DFT results

[r2SCAN] K-Ga-Sn compound KGa₂Sn₂ (I4/mmm, no. 139): density = 5.26 g/cm^3, energy above the convex hull of competing phases = 31 meV atom⁻¹, cohesive energy E_c = 2.79 eV/atom, DOS at the Fermi level = 0.24 per eV per atom